{"formula": "diamond (C)", "case": "carbon self-interstitial next to substitutional tin, Cs geometry, charge q = -2", "xc": "RPBE at r²SCAN's lattice", "remark": "the defect has a further local mode, which wasn't calculated", "mean C–C distance (defect C to 2 neighbours) [Å]": 1.352}